Relaxed structures from a DFT study of these cases:
- C on Si's site with added H near the interface of nitrided SiO2 on 4H-SiC(11-20)
- C on Si's site near the interface of nitrided SiO2 on 4H-SiC(11-20)

They can include metastable forms and reference structures, such as a clean host or a free molecule. Learned potentials proposed many of the starting structures, and made any amorphous part.

A periodic cell (C69H5N12O60Si106, net moment 1 μB), relaxed in r2SCAN:
252
Lattice="10.6618 0 0 0 10.0772 0 0.2082 1.0451 27.3764" pbc="T T T"
Si 2.635 0.172 0.601
C 2.724 2.132 0.563
Si 0.948 2.882 0.637
Si 8.017 0.402 0.73
Si 9.95 5.388 0.682
Si 6.198 7.817 0.716
C 6.303 9.69 0.706
Si 6.267 2.855 0.783
Si 4.588 5.288 0.779
Si 0.935 7.844 0.774
N 7.853 2.153 0.911
N 0.876 4.645 0.854
N 6.212 4.607 0.9
N 4.624 7.04 0.91
N 10.009 7.138 0.904
N 1.005 9.607 0.854
C 0.041 2.129 2.134
C 8.934 4.669 2.125
C 3.618 9.66 2.131
Si 0.075 0.24 2.174
Si 5.376 0.264 2.204
C 5.347 2.148 2.247
Si 3.582 2.746 2.204
Si 8.911 2.779 2.177
C 3.582 4.643 2.221
Si 1.819 5.274 2.205
Si 7.164 5.286 2.201
C 1.874 7.155 2.223
C 7.204 7.173 2.16
Si 3.645 7.754 2.212
Si 8.979 7.801 2.186
C 8.962 9.702 2.161
Si 2.719 0.22 3.714
Si 8.069 0.249 3.738
C 2.694 2.119 3.728
Si 0.918 2.753 3.724
Si 9.821 5.284 3.729
Si 6.297 7.8 3.743
C 0.938 9.688 3.744
C 6.286 9.692 3.733
C 8.064 2.152 3.752
Si 6.271 2.768 3.765
C 0.934 4.646 3.75
C 6.285 4.662 3.762
Si 4.494 5.275 3.764
C 4.516 7.176 3.77
C 9.829 7.185 3.756
Si 0.956 7.795 3.759
Si 0.06 0.241 5.286
Si 5.394 0.239 5.277
C 0.049 2.135 5.278
C 5.381 2.135 5.291
Si 3.599 2.751 5.277
Si 8.938 2.763 5.291
C 3.604 4.641 5.292
C 8.939 4.653 5.276
Si 1.826 5.274 5.288
Si 7.164 5.284 5.294
C 1.84 7.172 5.293
C 7.173 7.179 5.292
Si 3.62 7.798 5.295
Si 8.948 7.802 5.294
C 3.613 9.687 5.268
C 8.944 9.69 5.282
C 2.715 2.133 6.822
C 8.047 2.138 6.83
Si 0.939 2.757 6.819
Si 6.27 2.762 6.825
C 0.941 4.646 6.826
C 6.275 4.653 6.83
Si 4.496 5.277 6.828
Si 9.83 5.281 6.82
C 4.502 7.173 6.834
C 9.832 7.176 6.832
Si 0.947 7.798 6.827
Si 6.279 7.8 6.835
C 0.946 9.687 6.831
C 6.277 9.686 6.819
Si 2.721 10.317 6.817
Si 8.055 10.321 6.822
C 5.379 2.133 8.353
C 10.713 2.134 8.362
Si 3.603 2.756 8.366
Si 8.936 2.758 8.37
C 3.606 4.646 8.362
C 8.94 4.648 8.359
Si 1.829 5.278 8.362
Si 7.167 5.285 8.363
C 1.832 7.173 8.36
C 7.173 7.178 8.387
Si 3.61 7.8 8.366
Si 8.947 7.801 8.37
C 3.608 9.688 8.362
C 8.944 9.689 8.363
Si 5.388 10.316 8.354
Si 10.72 10.317 8.375
C 2.709 2.132 9.912
C 8.043 2.137 9.912
Si 0.934 2.754 9.905
Si 6.263 2.768 9.882
C 0.94 4.646 9.899
C 6.274 4.647 9.886
Si 4.5 5.278 9.894
Si 9.825 5.276 9.9
C 4.512 7.174 9.892
C 9.822 7.172 9.914
Si 0.959 7.796 9.905
Si 6.273 7.801 9.932
C 0.947 9.682 9.926
C 6.276 9.69 9.892
Si 2.723 10.311 9.913
Si 8.054 10.319 9.902
C 10.713 2.126 11.444
C 5.365 2.181 11.402
C 8.937 4.638 11.438
C 3.614 4.659 11.43
Si 7.155 5.236 11.431
Si 1.839 5.273 11.431
C 1.886 7.18 11.418
C 8.936 9.691 11.444
Si 5.385 10.384 11.394
Si 3.586 2.774 11.451
Si 8.933 2.752 11.459
C 7.105 7.145 11.532
Si 3.697 7.797 11.452
Si 8.943 7.797 11.46
C 3.622 9.697 11.459
Si 10.721 10.305 11.479
C 6.365 7.307 12.873
C 6.285 9.969 12.938
C 2.677 2.148 13.045
C 8.043 2.16 13.03
Si 0.899 2.719 13.017
Si 6.251 2.751 12.969
C 0.94 4.63 12.981
C 6.266 4.601 12.99
Si 4.502 5.255 12.985
Si 9.851 5.28 12.956
C 4.798 7.132 12.981
C 9.913 7.17 12.966
Si 1.039 7.801 12.971
H 6.225 8.858 13.024
Si 2.722 10.338 13.014
Si 8.078 10.356 12.993
C 0.961 9.679 13.085
N 7.221 7.057 14.046
N 2.16 7.119 14.164
N 10.579 1.993 14.329
N 5.229 2.213 14.294
N 3.497 4.638 14.315
Si 8.835 7.819 14.348
N 8.977 9.58 14.319
Si 7.219 5.321 14.423
Si 1.903 5.409 14.398
Si 3.758 7.817 14.434
Si 5.356 10.546 14.398
Si 9.002 2.767 14.532
Si 3.639 2.897 14.481
C 8.994 4.658 14.531
C 3.703 9.687 14.467
Si 10.583 10.312 14.561
H 3.173 9.966 15.388
O 6.352 10.128 15.591
O 0.883 5.304 15.696
O 9.424 7.111 15.716
H 8.409 2.269 15.794
O 6.473 4.94 15.805
Si 9.921 5.538 15.892
O 4.273 7.325 15.892
O 3.128 2.534 16.003
O 0.415 9.87 16.08
O 4.165 4.686 17.126
Si 5.751 5.049 17.228
Si 6.411 10.021 17.171
Si 3.337 3.331 17.419
O 9.527 5.079 17.393
Si 4.673 7.594 17.431
O 5.165 9.117 17.646
O 7.798 9.35 17.589
Si 0.534 9.97 17.712
O 6.417 1.414 17.789
O 5.863 6.556 17.789
O 0.406 1.449 18.099
O 1.9 3.596 18.084
O 6.417 3.995 18.247
O 1.962 9.434 18.254
O 3.432 7.335 18.433
O 4.22 2.51 18.513
O 10.092 9.153 18.59
Si 5.83 2.568 18.722
Si 0.937 2.668 19
Si 9.861 5.027 18.973
Si 8.535 9.289 19.018
O 0.429 6.039 19.305
Si 2.751 8.5 19.323
O 10.302 3.536 19.415
O 7.889 8.03 19.798
O 8.611 5.495 19.9
O 8.267 10.596 19.95
O 3.949 9.297 20.056
O 6.303 2.336 20.233
O 1.792 2.163 20.272
O 1.792 7.896 20.482
Si 0.661 6.781 20.73
Si 8.432 6.867 20.767
Si 7.204 1.208 20.969
O 9.903 7.401 21.224
Si 4.557 9.776 21.468
O 6.142 10.148 21.455
Si 2.342 1.833 21.741
O 3.736 1.038 21.818
O 1.036 5.706 21.889
O 7.467 6.629 22.033
O 8.053 1.961 22.129
O 1.173 0.969 22.47
O 4.302 8.59 22.538
O 2.647 3.163 22.621
O 9.687 4.112 22.643
O 7.006 4.222 22.941
Si 8.328 3.278 23.041
Si 0.184 5.155 23.158
Si 6.842 5.8 23.292
O 5.306 6.311 23.553
Si 4.941 7.887 23.841
O 10.18 6.366 23.968
O 6.394 8.537 24.059
Si 1.023 10.843 24.067
Si 2.319 3.392 24.19
O 1.211 4.549 24.241
O 10.135 10.72 24.438
O 1.911 9.588 24.524
O 8.588 2.792 24.573
O 7.692 5.988 24.669
O 1.647 2.061 24.816
O 8.889 8.263 25.048
O 7.561 10.527 25.02
O 3.605 3.744 25.086
Si 9.101 6.662 25.113
O 4.009 8.223 25.136
Si 8.897 1.336 25.197
Si 7.434 8.937 25.201
Si 2.851 9.173 25.771
Si 4.045 3.994 26.618
O 9.541 6.127 26.578
O 6.911 8.4 26.627
O 3.394 10.492 26.615
O 9.174 1.319 26.783
O 5.597 3.475 26.831
H 0.412 3.617 26.779
O 4.114 5.622 26.845
O 1.888 8.37 26.796
H 5.972 11.082 27.191

A periodic cell (C69H5N12O60Si106, net moment 1 μB), relaxed in r2SCAN:
252
Lattice="10.6618 0 0 0 10.0772 0 0.2082 1.0451 27.3764" pbc="T T T"
Si 2.631 0.18 0.597
C 2.72 2.143 0.561
Si 0.945 2.895 0.637
Si 8.011 0.416 0.726
Si 9.945 5.399 0.685
Si 6.195 7.83 0.714
C 6.298 9.704 0.701
Si 6.264 2.869 0.786
Si 4.583 5.301 0.779
Si 0.929 7.854 0.775
N 1 9.618 0.85
N 7.849 2.166 0.911
N 6.207 4.622 0.902
N 0.871 4.657 0.856
N 4.619 7.053 0.906
N 10.002 7.15 0.903
C 0.036 2.143 2.134
C 8.928 4.683 2.128
C 3.612 9.675 2.128
Si 0.07 0.254 2.171
Si 5.37 0.279 2.2
C 5.343 2.163 2.248
Si 3.577 2.76 2.203
Si 8.907 2.793 2.179
C 3.577 4.658 2.221
Si 1.813 5.289 2.207
Si 7.159 5.301 2.204
C 1.867 7.17 2.225
C 7.198 7.188 2.159
Si 3.639 7.769 2.209
Si 8.973 7.815 2.185
C 8.956 9.716 2.158
Si 2.712 0.236 3.711
Si 8.063 0.265 3.737
C 2.688 2.136 3.728
Si 0.912 2.769 3.724
Si 9.814 5.3 3.732
Si 6.29 7.816 3.739
C 0.931 9.704 3.741
C 6.279 9.709 3.729
C 8.058 2.169 3.754
Si 6.265 2.785 3.767
C 0.927 4.662 3.752
C 6.278 4.679 3.766
Si 4.487 5.292 3.765
C 4.509 7.193 3.767
C 9.821 7.202 3.757
Si 0.949 7.811 3.758
Si 0.052 0.258 5.284
Si 5.387 0.259 5.272
C 0.043 2.152 5.278
C 5.375 2.155 5.293
Si 3.593 2.771 5.277
Si 8.932 2.78 5.294
C 3.597 4.66 5.293
C 8.931 4.67 5.281
Si 1.818 5.292 5.289
Si 7.157 5.303 5.299
C 1.831 7.19 5.293
C 7.164 7.197 5.286
Si 3.61 7.816 5.29
Si 8.939 7.819 5.295
C 3.606 9.706 5.264
C 8.937 9.707 5.282
Si 2.712 0.261 6.812
Si 8.046 0.262 6.823
C 2.71 2.155 6.822
C 8.042 2.157 6.835
Si 0.933 2.776 6.821
Si 6.264 2.785 6.829
C 0.933 4.665 6.828
C 6.268 4.674 6.839
Si 4.488 5.298 6.829
Si 9.822 5.299 6.827
C 4.489 7.195 6.827
C 9.822 7.194 6.835
Si 0.936 7.817 6.826
Si 6.267 7.82 6.824
C 0.937 9.706 6.828
C 6.268 9.709 6.812
Si 5.379 10.348 8.343
C 5.377 2.167 8.362
C 10.709 2.152 8.363
Si 3.598 2.784 8.366
Si 8.932 2.777 8.376
C 3.599 4.671 8.364
C 8.933 4.665 8.37
Si 1.82 5.298 8.364
Si 7.16 5.305 8.378
C 1.814 7.194 8.361
C 7.159 7.197 8.366
Si 3.595 7.823 8.358
Si 8.93 7.817 8.374
C 3.599 9.714 8.354
C 8.936 9.706 8.365
Si 10.71 10.336 8.373
C 2.708 2.163 9.914
C 8.042 2.153 9.919
Si 0.926 2.774 9.909
Si 6.269 2.795 9.9
C 0.934 4.663 9.904
C 6.279 4.691 9.927
Si 4.499 5.309 9.892
Si 9.811 5.29 9.919
C 4.496 7.203 9.881
C 9.787 7.185 9.929
Si 0.924 7.812 9.901
Si 6.261 7.836 9.897
C 0.934 9.703 9.922
C 6.271 9.717 9.864
Si 2.71 10.343 9.9
Si 8.05 10.335 9.906
C 10.702 2.143 11.45
C 5.389 2.17 11.425
C 3.643 4.691 11.44
Si 1.848 5.284 11.428
C 1.846 7.189 11.401
Si 3.627 7.834 11.412
C 3.6 9.725 11.434
Si 5.387 10.342 11.385
Si 8.909 2.749 11.48
Si 3.602 2.792 11.455
C 8.913 4.665 11.47
Si 7.131 5.34 11.501
Si 8.915 7.819 11.491
C 8.941 9.698 11.452
Si 10.715 10.318 11.482
C 7.045 7.289 11.553
C 6.051 7.996 12.54
C 4.71 7.287 12.917
C 6.258 9.533 12.871
C 2.682 2.156 13.033
Si 0.907 2.727 13.013
Si 6.269 2.763 12.989
C 0.961 4.63 12.975
Si 4.562 5.339 12.983
Si 9.867 5.278 12.974
C 9.897 7.163 12.986
Si 1.023 7.784 12.969
Si 8.055 10.219 13.022
Si 2.711 10.348 12.992
C 8.013 2.078 13.06
C 6.312 4.663 13.066
C 0.963 9.674 13.076
N 5.249 2.081 14.238
N 2.127 7.08 14.175
N 10.6 1.989 14.324
N 3.572 4.635 14.29
Si 5.355 10.386 14.322
Si 3.687 2.868 14.45
Si 1.961 5.354 14.389
Si 3.685 7.836 14.413
N 9.036 9.547 14.376
Si 9.054 7.784 14.534
C 3.652 9.685 14.463
Si 9.018 2.73 14.55
C 9.065 4.632 14.573
Si 7.303 5.305 14.566
Si 10.621 10.319 14.565
N 7.513 7.019 14.676
H 6.7 7.589 14.857
H 3.156 10.022 15.382
O 6.367 10.019 15.529
O 1.037 5.09 15.726
H 8.448 2.235 15.822
O 6.46 4.752 15.838
O 9.94 7.099 15.755
O 4.318 7.333 15.834
Si 10.105 5.466 15.925
O 3.162 2.531 15.971
O 0.478 9.891 16.08
Si 6.433 10.005 17.121
O 4.151 4.673 17.158
Si 5.745 4.996 17.25
Si 3.334 3.301 17.404
O 9.612 5.019 17.402
Si 4.692 7.579 17.39
O 5.195 9.098 17.621
O 7.821 9.349 17.56
O 6.424 1.419 17.691
O 5.881 6.531 17.727
Si 0.559 9.95 17.714
O 0.388 1.414 18.138
O 1.901 3.542 18.078
O 6.387 3.978 18.32
O 1.991 9.434 18.266
O 3.452 7.327 18.392
O 4.217 2.448 18.477
O 10.112 9.106 18.561
Si 5.823 2.514 18.696
Si 0.954 2.629 19.022
Si 9.908 4.993 18.99
Si 8.556 9.255 18.991
O 0.471 6.01 19.314
Si 2.786 8.482 19.313
O 10.337 3.508 19.464
O 7.905 7.99 19.758
O 8.644 5.471 19.893
O 8.287 10.549 19.94
O 3.996 9.257 20.051
O 6.283 2.228 20.199
O 1.832 2.126 20.277
O 1.828 7.877 20.472
Si 0.688 6.771 20.73
Si 8.454 6.846 20.75
Si 7.22 1.153 20.96
O 9.923 7.393 21.204
Si 4.585 9.737 21.473
O 6.175 10.091 21.48
Si 2.373 1.802 21.749
O 3.764 1 21.819
O 1.055 5.705 21.899
O 7.485 6.618 22.017
O 8.063 1.95 22.096
O 1.194 0.95 22.476
O 4.304 8.558 22.543
O 2.68 3.134 22.625
O 9.694 4.107 22.626
O 7.016 4.21 22.915
Si 8.338 3.265 23.014
Si 0.193 5.142 23.154
Si 6.856 5.787 23.276
O 5.32 6.292 23.549
Si 4.946 7.865 23.849
O 10.194 6.352 23.972
O 6.396 8.52 24.065
Si 1.037 10.829 24.074
Si 2.334 3.375 24.189
O 1.214 4.521 24.23
O 10.149 10.714 24.444
O 8.594 2.779 24.546
O 1.921 9.571 24.527
O 7.705 5.969 24.654
O 1.669 2.044 24.822
O 8.892 8.25 25.041
O 7.571 10.518 25.006
O 3.612 3.748 25.087
Si 9.107 6.651 25.11
O 4.015 8.208 25.144
Si 8.902 1.332 25.188
Si 7.44 8.93 25.199
Si 2.859 9.164 25.778
Si 4.044 4.004 26.62
O 9.538 6.127 26.581
O 6.919 8.407 26.631
O 3.395 10.49 26.618
O 9.165 1.333 26.777
O 5.597 3.487 26.833
H 0.409 3.63 26.778
O 4.111 5.633 26.845
O 1.888 8.37 26.803
H 5.967 11.094 27.186

A periodic cell (C69H5N12O60Si106, charge +1), relaxed in r2SCAN:
252
Lattice="10.6618 0 0 0 10.0772 0 0.2082 1.0451 27.3764" pbc="T T T"
Si 2.633 0.171 0.594
C 2.724 2.131 0.561
Si 0.949 2.88 0.631
Si 8.018 0.4 0.721
Si 9.95 5.385 0.679
Si 6.196 7.815 0.712
C 6.304 9.688 0.702
Si 6.267 2.852 0.779
Si 4.587 5.285 0.775
Si 0.934 7.841 0.767
N 7.852 2.15 0.91
N 0.875 4.642 0.854
N 6.211 4.604 0.901
N 4.623 7.036 0.912
N 10.009 7.135 0.903
N 1.005 9.604 0.852
C 0.041 2.126 2.132
C 8.933 4.666 2.125
C 3.618 9.657 2.128
Si 0.074 0.237 2.167
Si 5.375 0.262 2.196
C 5.347 2.145 2.246
Si 3.582 2.743 2.198
Si 8.912 2.776 2.171
C 3.581 4.64 2.221
Si 1.818 5.271 2.2
Si 7.164 5.283 2.197
C 1.872 7.152 2.221
C 7.203 7.17 2.159
Si 3.644 7.752 2.207
Si 8.978 7.798 2.179
C 8.961 9.698 2.157
Si 2.719 0.215 3.706
Si 8.069 0.246 3.728
C 2.694 2.115 3.727
Si 0.918 2.749 3.716
C 0.933 4.642 3.749
Si 9.82 5.28 3.722
Si 6.296 7.796 3.736
C 0.938 9.683 3.74
C 6.286 9.688 3.729
C 8.063 2.148 3.75
Si 6.271 2.764 3.76
C 6.283 4.658 3.764
Si 4.492 5.271 3.759
C 4.515 7.172 3.771
C 9.828 7.181 3.753
Si 0.955 7.791 3.751
Si 0.061 0.235 5.276
Si 5.394 0.235 5.266
C 0.05 2.129 5.275
C 5.381 2.131 5.292
Si 3.599 2.746 5.27
Si 8.938 2.758 5.282
C 3.601 4.636 5.293
C 8.936 4.647 5.276
Si 1.824 5.268 5.28
Si 7.162 5.28 5.291
C 1.838 7.166 5.292
C 7.172 7.174 5.292
Si 3.617 7.792 5.289
Si 8.947 7.797 5.283
C 3.615 9.681 5.265
C 8.945 9.685 5.277
C 2.717 2.126 6.822
C 8.047 2.133 6.828
Si 0.94 2.75 6.81
Si 6.27 2.759 6.82
C 0.937 4.639 6.825
C 6.271 4.648 6.836
Si 4.491 5.269 6.824
Si 9.826 5.275 6.811
C 4.499 7.166 6.838
C 9.83 7.169 6.828
Si 0.947 7.791 6.817
Si 6.273 7.795 6.824
C 0.949 9.679 6.826
C 6.279 9.684 6.813
Si 2.724 10.31 6.807
Si 8.056 10.317 6.808
Si 8.936 7.796 8.348
Si 5.389 10.321 8.335
C 5.383 2.139 8.363
C 10.713 2.125 8.357
Si 3.602 2.75 8.361
Si 8.938 2.752 8.356
C 3.601 4.639 8.367
C 8.931 4.641 8.358
Si 1.823 5.268 8.355
Si 7.158 5.276 8.365
C 1.832 7.163 8.36
C 7.162 7.169 8.389
Si 3.612 7.789 8.365
C 3.618 9.678 8.358
C 8.95 9.682 8.354
Si 0.066 10.31 8.361
C 2.711 2.111 9.91
C 8.047 2.133 9.908
Si 0.933 2.742 9.893
Si 6.27 2.751 9.899
C 0.924 4.631 9.893
C 6.27 4.662 9.921
Si 4.484 5.263 9.902
Si 9.811 5.261 9.891
C 4.501 7.162 9.925
C 9.817 7.159 9.886
Si 0.946 7.785 9.886
Si 6.263 7.821 9.905
C 0.96 9.673 9.919
C 6.291 9.687 9.86
Si 2.737 10.298 9.899
Si 8.071 10.319 9.881
C 5.394 2.096 11.434
C 10.708 2.128 11.44
C 3.594 4.604 11.425
Si 1.815 5.241 11.421
C 1.811 7.152 11.41
Si 3.574 7.768 11.441
Si 9.029 7.827 11.425
C 8.979 9.699 11.425
Si 5.429 10.252 11.398
Si 3.589 2.717 11.452
Si 8.921 2.745 11.451
C 8.907 4.649 11.451
Si 7.132 5.287 11.469
C 7.136 7.271 11.548
C 3.63 9.662 11.459
Si 0.09 10.313 11.465
C 6.849 7.953 12.846
C 6.419 9.467 12.901
C 2.667 2.104 13.041
C 8.015 2.115 13.032
Si 0.895 2.713 13.007
Si 6.243 2.733 12.981
C 0.918 4.61 12.975
C 6.215 4.653 13.01
Si 4.398 5.217 13
Si 9.842 5.28 12.954
C 4.307 7.067 13.028
C 9.896 7.174 12.956
H 5.339 7.4 13.04
Si 0.998 7.776 12.981
Si 2.728 10.303 13.004
Si 8.142 10.303 12.99
C 0.968 9.669 13.081
N 7.33 7.301 14.001
N 5.246 2.025 14.237
N 10.574 2.026 14.327
N 3.45 4.547 14.327
N 1.936 7.076 14.291
N 9.057 9.619 14.342
Si 1.84 5.327 14.433
Si 7.211 5.445 14.366
Si 8.98 7.886 14.414
Si 5.407 10.313 14.355
Si 3.647 2.789 14.481
Si 8.977 2.774 14.534
C 8.95 4.695 14.521
Si 3.512 7.776 14.533
C 3.675 9.629 14.471
Si 10.645 10.357 14.578
H 3.234 10.042 15.391
O 6.399 9.993 15.566
O 0.843 5.133 15.73
O 9.524 7.113 15.742
H 8.397 2.288 15.802
O 6.45 5.237 15.759
Si 9.911 5.504 15.924
O 4.144 7.29 15.942
O 3.185 2.45 16.017
O 0.472 9.907 16.084
O 4.176 4.66 17.061
Si 5.735 5.101 17.196
Si 6.392 9.977 17.162
Si 3.366 3.303 17.413
O 9.484 5.084 17.419
Si 4.587 7.598 17.472
O 5.1 9.125 17.61
O 7.76 9.301 17.61
O 6.407 1.402 17.692
Si 0.535 9.997 17.73
O 5.776 6.57 17.854
O 0.368 1.472 18.108
O 1.926 3.57 18.061
O 6.471 3.984 18.088
O 1.959 9.487 18.293
O 4.271 2.536 18.52
O 3.357 7.35 18.479
Si 5.888 2.578 18.648
O 10.081 9.145 18.552
Si 0.948 2.678 19.003
Si 9.854 5.047 19
Si 8.534 9.272 19.025
O 0.408 6.081 19.312
O 10.331 3.565 19.424
Si 2.72 8.538 19.373
O 7.887 8.023 19.811
O 8.6 5.492 19.928
O 8.295 10.594 19.935
O 6.403 2.376 20.145
O 3.948 9.314 20.067
O 1.809 2.162 20.262
O 1.753 7.946 20.524
Si 0.642 6.804 20.754
Si 8.418 6.866 20.795
Si 7.236 1.234 20.941
O 9.883 7.409 21.254
O 6.148 10.197 21.416
Si 4.57 9.805 21.473
Si 2.346 1.845 21.742
O 3.748 1.065 21.822
O 1.031 5.715 21.891
O 7.445 6.633 22.048
O 8.066 1.978 22.113
O 1.179 0.971 22.461
O 4.325 8.615 22.537
O 2.634 3.18 22.615
O 9.687 4.121 22.645
O 7.002 4.223 22.947
Si 8.33 3.287 23.043
Si 0.184 5.162 23.165
Si 6.829 5.798 23.308
O 5.294 6.314 23.564
Si 4.946 7.896 23.842
O 10.175 6.371 23.972
O 6.403 8.536 24.057
Si 1.022 10.846 24.059
Si 2.315 3.399 24.188
O 1.211 4.559 24.248
O 10.133 10.722 24.426
O 1.908 9.591 24.519
O 8.588 2.792 24.571
O 7.685 5.988 24.679
O 1.644 2.064 24.808
O 7.561 10.528 25.026
O 3.605 3.742 25.083
Si 9.097 6.663 25.118
O 4.012 8.233 25.133
O 8.893 8.264 25.059
Si 8.899 1.336 25.192
Si 7.437 8.938 25.203
Si 2.849 9.177 25.764
Si 4.045 3.992 26.612
O 9.537 6.12 26.581
O 6.908 8.395 26.626
O 3.393 10.494 26.613
O 9.18 1.319 26.78
O 5.597 3.473 26.83
H 0.41 3.614 26.776
O 4.112 5.62 26.845
O 1.89 8.37 26.793
H 5.972 11.078 27.186
